Simulation summary

CsIr2Si2 (I4/mmm) | PBE | density 7.73 g/cm³ | energy above competing phases 122 meV/atom | cohesive energy 5.32 eV/atom | states at Fermi level 0.54 per eV per atom
thorite (ThSiO4) | r2SCAN+rVV10 | hole mass in the heaviest direction 3.60 mₑ | holes' distance to the next band at their edge 0.27 eV | electrons' least distance to the next band, among the states near their edge 0.15 eV | holes' least distance to the next band, among the states near their edge 0.00 eV
LiNiSn2 (Fm-3m) | r2SCAN+rVV10 | formation energy -0.11 eV per atom
BaCdZnO3 (Imm2) | r2SCAN | density 6.81 g/cm³ | energy above competing phases 53 meV/atom | cohesive energy 4.06 eV/atom
SnHBr(CH3)2 | Our DFT code (PBE-D3) | lattice energy 77.9 kJ/mol | molar volume 82.0 cm³/mol
CdSb2O6(0001) slab (P-31m), alternate slab termination | r2SCAN+rVV10 (remark: may be polar) | surface energy 1.91 J/m²
AcOBr (P4/nmm) | r2SCAN | formation energy -3.31 eV per atom
ZnSe:Li ([Li] = 10^18 cm⁻³, growth temperature 500 °C, anion share 1) | VASP (PBEsol with hybrid band edges) | log10 of the holes per cm³ 14.68 | log10 of the compensating charge per cm³ 17.67 | supersaturation -0.161 eV
LiLa2MnO6 (P2_1/c) | r2SCAN+U | formation energy -2.84 eV per atom
Ag3Te2 (P4/nmm) | r2SCAN | magnetic moment 0.00 μB per atom
Dy5Pd2In (P4/mmm) | r2SCAN | density 9.42 g/cm³ | energy above competing phases 80 meV/atom | states at Fermi level 0.56 per eV per atom
InGeTaO6 (P312) | r2SCAN | density 7.54 g/cm³ | energy above competing phases 79 meV/atom | cohesive energy 5.76 eV/atom
WS2:Nb ([Nb] = 10^17 cm⁻³, growth temperature 900 °C, anion share 0) | VASP (PBEsol) | log10 of the holes per cm³ 16.80 | supersaturation -1.14 eV
Ti3N2 (I4/mmm) | r2SCAN | density 5.09 g/cm³ | energy above competing phases 45 meV/atom | cohesive energy 6.36 eV/atom | states at Fermi level 0.39 per eV per atom
NdPO4 (C222) | r2SCAN | density 4.56 g/cm³ | energy above competing phases 49 meV/atom; vs lab value: NdPO4 (monazite, P21/c): density = 5.43 g/cm³ (natural mineral, calculated from cell)
BaMn2O3 (Immm), neutral O vacancy defect, μ_O at the O-rich limit | r2SCAN+U | formation energy 5.29 eV
La2Rh (I4/mcm) | PBE | volume 28.3 Å³ per atom
GaAs co-doped with 10^20.7 cm⁻³ Zn and 10^17.3 cm⁻³ S and grown at 1000 °C with an anion share of 0.5 | Our DFT code (r2SCAN) | log10 of the holes per cm³ 20.70 | log10 of the solubility per cm³ 20.75
ATO-type AlAsO4 at 420 K and 8 bar, Xe alone | Our DFT code (PBE-D4) | barrier through the crystal 0.931 RT | log10 of the Henry constant in mmol/(g bar) 0.491
BaLa2Se4 (I-42d) | r2SCAN | density 6.02 g/cm³ | energy above competing phases 15 meV/atom | cohesive energy 5.22 eV/atom
ThCu2P2 (P-3m1), face: (0 0 1) | r2SCAN | mean surface energy of the equilibrium shape 0.69 J/m² | share of the equilibrium shape on its main form of face 79 % | flatness of the equilibrium shape 1.19 | elongation of the equilibrium shape 1 | sphericity of the equilibrium shape 0.84 | formation energy of a 5 nm particle -0.765 eV per atom
ScMg3 (P4/nmm) | r2SCAN | density 2.13 g/cm³ | cohesive energy 2.31 eV/atom | states at Fermi level 0.368 per eV per atom
YCu2P2 (P-3m1) | PBEsol | theoretical band gap 0.00 eV
CoUTe2 (P4/nmm) | r2SCAN | volume 23.2 Å³ per atom
AcPtSb(100) slab (F-43m) | r2SCAN | surface energy 0.65 J/m²
ZrIrSn (P-62m), (11-21) surface | PET-MAD (on structures that it relaxed, not DFT) | barrier to splitting gaseous N2 by a learned potential, which relaxed the structures 0.30 eV | barrier to splitting adsorbed N2 by a learned potential, which relaxed the structures 1.29 eV
NaLaO2 (I4_1/amd) | r2SCAN | magnetic moment 0.00 μB per atom
CsCd4P3 (P4/mmm) | HSE06 | theoretical band gap 1.20 eV
NH-bridged Si dimer with Br on the left atom and H on the right at a strain of +0.5% | Quantum ESPRESSO (PBE, equivalent core) | Si 2p shift of the right atom 0.72 eV
Cs2Cu4O3(100) slab (C2/m) | r2SCAN+rVV10 | surface energy 0.20 J/m²
barrier layer of 4 nm TiN whose Σ5(210) grain boundaries are stuffed with hafnium and chlorine | VASP (PBEsol), unrelaxed | log10 of the lifetime in hours -0.35 | solution energy of copper 0.296 eV | migration barrier of copper 0.943 eV | boundary energy 1.82 J/m²
orthorhombic WP(101) slab | PBE | work function 4.70 eV